DFT results

1. ZnB2I8 (P-3m1): PBEsol+D3(BJ) (remark: doubtful) directionally averaged hole effective mass (harmonic mean) 1.264 m0
2. HfSnGe2O8 (I-4), -0.8% uniaxial strain along [001]: DFT-PBEsol (remark: doubtful) directionally averaged hole effective mass (harmonic mean) 4.591 m0
3. W2Mo2Se7Te (P3m1), +3% biaxial strain in the (0001) plane: DFT (LDA) directionally averaged hole effective mass (harmonic mean) 0.934 m0
4. cubic rubidium trifluorozincate, +1% biaxial strain in the (111) plane: PW91 (remark: doubtful) directionally averaged hole effective mass (harmonic mean) 1.150 m0
5. ordered Ba0.75Sr0.25Te (Pm-3m), -1% uniaxial strain along [110]: DFT (LDA) directionally averaged hole effective mass (harmonic mean) 0.318 m0, ΔE vs. the undeformed cell 0.488 meV atom⁻¹, stress along the uniaxial loading direction (positive for tension) -0.397 GPa
6. GeSi4C5 (I-4m2): DFT-PBE directionally averaged hole effective mass (harmonic mean) 0.467 m0, polycrystalline shear modulus in the Voigt-Reuss-Hill approximation 177.4 GPa, E_VRH 413.0 GPa, single-crystal elastic constant C11 474.8 GPa, single-crystal elastic constant C12 18.49 GPa
7. HfZrTi2O8 (Pm), +2% uniaxial strain along [001]: RPBE (remark: doubtful) directionally averaged hole effective mass (harmonic mean) 2.857 m0
8. TaMo2ReS8 (Pmm2), -1% biaxial strain in the (010) plane: DFT (LDA) directionally averaged hole effective mass (harmonic mean) 0.744 m0
9. half-Heusler HfPtGe (F-43m): DFT-r2SCAN directionally averaged hole effective mass (harmonic mean) 0.311 m0
10. hexagonal lanthanum oxysulphide, +2.4% biaxial strain in the (10-10) plane, other dimensions held: rSCAN directionally averaged hole effective mass (harmonic mean) 1.320 m0
11. BaMg2P2 (P-3m1), +2.25% biaxial strain in the (0001) plane: DFT (LDA) directionally averaged hole effective mass (harmonic mean) 0.330 m0
12. Mg2Cd4ZnSe7 (R3m): DFT-PBEsol directionally averaged hole effective mass (harmonic mean) 0.297 m0
13. Cd7Se2Te5 (R3m), on the lattice of Hg7Se2Te5: DFT-PBE (remark: doubtful: the gap is so narrow that the bands may be inverted) directionally averaged hole effective mass (harmonic mean) 0.114 m0
14. Ga2AlN3 (P3m1): DFT-PBE directionally averaged hole effective mass (harmonic mean) 0.588 m0
15. NaZnCO3F (P-6m2): DFT-r2SCAN (remark: doubtful) directionally averaged hole effective mass (harmonic mean) 2.487 m0
16. In2Al2PAs3 (Pm): optB88-vdW directionally averaged hole effective mass (harmonic mean) 0.388 m0
17. Cd3SeTe2 (Imm2), +0.75% biaxial strain in the (001) plane: DFT-PBE directionally averaged hole effective mass (harmonic mean) 0.117 m0, ΔE vs. the undeformed cell 0.486 meV atom⁻¹, average in-plane normal stress (+ tensile, − compressive) 0.294 GPa
18. CO2 (C2/c): DFT-PBE (remark: doubtful) directionally averaged hole effective mass (harmonic mean) 1.939 m0
19. KH2PO3S (Cm), +1% biaxial strain in the (100) plane: rSCAN directionally averaged hole effective mass (harmonic mean) 7.078 m0
20. GeC3O8 (C2): DFT (LDA) directionally averaged hole effective mass (harmonic mean) 2.008 m0
21. Hf3SiO8 (C2/m): DFT-PBE directionally averaged hole effective mass (harmonic mean) 2.375 m0
22. Pb2AlTaO6 (P4/mmm), +4.5% shear strain between [001] and [110]: DFT-PBE directionally averaged hole effective mass (harmonic mean) 0.463 m0
23. InS (indium(II) sulfide), 2D sheet, +2.4% uniaxial strain along a shortest lattice vector: PBE+D3(BJ)+SOC (remark: doubtful) directionally averaged hole effective mass (harmonic mean) 4.059 m0
24. ScNbO4 (scandium orthoniobate) (P-4m2), on the lattice of YNbO4: DFT-PBEsol (remark: doubtful) directionally averaged hole effective mass (harmonic mean) 1.679 m0